Q: What does r²SCAN+rVV10 give for ZrTiMo (space group P3m1)?
A: The average volume per atom is 18.0 A^3/atom.

Q: What does r²SCAN+D3(BJ) give for Ca2OsO6 (space group P-3) (using the Sr2OsO6 cell parameters)?
A: The lowest optical phonon frequency at Γ (imaginary shown as negative) is 83.52 cm-1, the direction-averaged optical dielectric constant is 6.653 and the static refractive index n(0) averaged over directions is 2.579.

Q: What does HSE06+D3 give for AlAsSiSe (space group P3m1)?
A: The a is 3.706 Å, the c is 8.170 Å, the volumetric mass density is 3.570 g/cm^3, the mean nearest-neighbour (NN) spacing is 2.406 Å, the smallest first-neighbour distance of aluminum is 2.420 Å and the maximum distance from Al to its first-shell neighbors is 2.426 Å.

Q: What does hybrid DFT (HSE06) give for SrRuGa3 (space group I4mm)?
A: The calculated band gap is 0.00 eV.

Q: What does DFT (PBEsol) give for MnRh2 (space group C2/m) (on the lattice of MnPd2) (remark: without LO-TO splitting)?
A: The highest-frequency Γ mode without LO–TO splitting is 200 cm-1.

Q: What does DFT (PBEsol) give for Sc2Zr2O7 (space group Fd-3m) (remark: without LO-TO splitting)?
A: The highest-frequency Γ mode without LO–TO splitting is 787 cm-1.

Task: estimate the hybrid DFT (HSE06) result for Ta2Pd (space group P4/nmm) ([001], [100] shear strain component = +2.25%).
Answer: N(E) within ~0.2 eV of EF 0.650 states/eV per atom, energy difference ΔE with respect to the unstrained lattice 2.582 meV atom⁻¹ and shear stress component 2.166 GPa

Task: estimate the DFT (r2SCAN) result for Ba5SSe4 (space group Immm) (+1.6% uniaxial deformation along [010]).
Answer: a 4.656 Å, lattice parameter b 6.713 Å, c 23.30 Å, volumetric mass density 4.718 g/cm^3, mean nearest-neighbour (NN) spacing 3.280 Å and smallest first-neighbour distance of sulfur 3.235 Å